Computed values

coincidence interface of C54 TiSi2(001) with Ru(0001), matched at 1:3 surface cells, rotated by 29.9°, Ru strained by 2% and 1.4%, with a the shortest axis and c the longest by r²SCAN (remark: an idealized interface) → d_min(Si-Ru) across the interface 2.45 Å, d_min(Ti-Ru) across the interface 2.61 Å
amorphous oxide with a metal composition of In:Ga:Zn = 4:2:3, Ga atom (with a share of the trapped electrons; neighbours O at 1.87, 1.90 and 1.97 Å; nearest metal In at 2.65 Å; 1.51 Å from the defect) at an O vacancy (charge 0; the missing O was bonded to 1 In and 2 Ga; nearest metals Ga at 1.5 Å, In at 1.7 Å, Ga at 2.9 Å, In at 3.0 Å and Zn at 3.2 Å) by LAK on r²SCAN geometries (remark: such values missed their lab check; a learned potential made the glass) → ⁷¹Ga quadrupolar coupling constant C_Q 24.4 MHz, asymmetry parameter η of the electric field gradient tensor 0.87
amorphous Ga-Zn mixed oxide with a molar Ga-to-Zn ratio of 1:1, O atom (bonded to 1 Ga and 3 Zn; to 1 Ga and 2 Zn without the defect; 2.68 Å from the defect) at an O vacancy holding one H (charge -1; as H on metal; the missing O was bonded to 2 Ga and 1 Zn; nearest metals Ga at 1.9 Å, Zn at 1.9 Å, Ga at 2.4 Å, Zn at 3.2 Å and Ga at 3.3 Å) by r²SCAN (remark: not checked against measurements; a learned potential made the glass; metals trap two of the electrons, and in HSE06 such forms are almost never as stable as charge +1; without the cell's charged background, about 0.2 eV higher per unit of positive charge; with the core hole its sign may differ) → ΔE_B(O 1s, initial state) with respect to the pristine-film O average -0.24 eV, initial-state ΔBE(O 1s) vs. the same atom without the defect 0.04 eV
homonuclear pair of neutral rubidium atoms in isolation, b = 0 trajectory on the lowest electronic state found, as a function of relative translational energy by scalar-relativistic Hartree-Fock (remark: not checked against measurements) → apsis of the collision at 1000 eV 0.631 Å, apsis of the collision at 3000 eV 0.4476 Å
the reaction SiH2Br* → SiHBr* + H* on Si-terminated Mo3Si(110) by rev-vdW-DF2 (remark: this method missed its lab check) → activation energy from the adsorbed reactant 0.37 eV
loss of one H atom from adsorbed PH₃ to the Rh(111) surface, leaving PH₂* and H* by r²SCAN+rVV10//rev-vdW-DF2 (remark: not checked against measurements; the slab's lower magnetic state isn't used) → reaction energy for separately adsorbed reactants and products -0.96 eV
3C-SiC (F-43m) with As on 3.7% of the C sites (1.8×10²¹ cm⁻³), periodic array of neutral dopants, at the undoped r2SCAN lattice, no spin-orbit coupling by HSE06 on r²SCAN geometries (remark: this method missed its lab check) → theoretical change in E_g on adding as many electrons to the undoped host in jellium -0.076 eV, electron optical effective mass (undoped host, same electron concentration, jellium background) 0.363 mₑ, intraband plasma frequency of the pure host at equal electron doping with a homogeneous neutralizing background 2.61 eV
clean (0001) surface of ruthenium in comparison with amorphous SiO₂ bearing 4.1 OH per square nanometer, initial uptake of tricarbonyl(1,3-cyclohexadiene)ruthenium after the inhibitor acetic acid (100 Pa; a layer with a one-molecule gap in each cell wherever it stays), p_precursor = 10 Pa by transition-state theory on r²SCAN+rVV10 (no better than guessing on published processes) (remark: this method missed its lab check on sticking probabilities; first steps on ideal surfaces, not a film's selectivity; one patch of a glass that a learned potential made; the slab has a lower form; this approach missed its lab check on selectivity; uptake on Ru(0001) is rough) → orders of magnitude by which uptake on Ru(0001) is faster than on SiO₂ at 150 °C -6.5, orders of magnitude by which uptake on Ru(0001) is faster than on SiO₂ at 250 °C -6.0
wurtzite-structure AlN containing 16.7 at.% zinc and 16.7 at.% silicon relative to total cations, (0001) film, +2% epitaxial strain, one Al₃₂Zn₈Si₈N₄₈ SQS supercell by HSE06 on r²SCAN+rVV10 geometries (remark: this method missed its lab check) → theoretical E_g (counting any defect levels) 3.9 eV
cluster of 5 Bi atoms on Ru(0001), lowest total energy among the structures sampled, no cluster-surface reaction by PBEsol (remark: the same calculation in r2SCAN+rVV10 missed its lab check) → −E_form per atom of the adsorbed cluster, relative to isolated adatoms (positive = stable) 0.04 eV, E_b = (E_slab + n E_atom − E_cluster/slab)/n 4.61 eV, energy cost of dividing into two surface-bound clusters with 3 and 2 atoms -0.14 eV
H-atom loss on electron ionization of gaseous InHF₂ (products: InF₂⁺ + H + 2 e⁻) by ωB97M-V//ωB97X-D3(BJ) (remark: not checked against measurements) → 0 K thermochemical threshold energy 11.93 eV
F-atom loss on electron ionization of gaseous CF₂Br (products: CFBr⁺ + F + 2 e⁻) by ωB97M-V//ωB97X-D3(BJ) (remark: not checked against measurements) → 0 K thermochemical threshold energy 13.83 eV
TiHCl₃···Al(CH₃)₂Cl product complex formed by gas-phase ligand exchange between TiCl₄ and AlH(CH₃)₂, total electron spin 0 by PBE0-D3(BJ)//ωB97X-D3(BJ) (remark: not checked against measurements) → 298 K enthalpy referenced to the isolated reactants -82.7 kJ mol⁻¹
YAl₃N₄ (Cm, #8), Ni incorporated on the Al sublattice (Ni_{Al}), atomically ordered alloy, substitution at the 2a Wyckoff site, 4 neighbouring N atoms, average site–N distance 1.96 Å by HSE06 → nearest-neighbour Ni–N distance, charge state +4 1.92 Å, nickel displacement from the lattice site in the +4 charge state 1.16 Å, nearest-neighbour Ni–N distance, charge state +3 1.75 Å, nickel displacement from the lattice site in the +3 charge state 0.53 Å, nearest-neighbour Ni–N distance, charge state 0 1.93 Å, nickel displacement from the lattice site in the 0 charge state 0.02 Å
cyclo[CCCHCHCH](a) → cyclo[CCCCHCH](a) + H(a) step on a RuAl(100) slab with Al termination by RPBE//rev-vdW-DF2 → activation energy from the adsorbed reactant 2.21 eV
Ce-substituted Pca2₁ HfO₂, 6.25% of cation sites, (001) film, -3% biaxial strain, Hf₃₀Ce₂O₆₄ SQS cell, homogeneous polarization switching via the tetragonal phase by HSE06 on r²SCAN+rVV10 geometries (remark: not checked against measurements) → polarization reversal barrier 66.7 meV per formula unit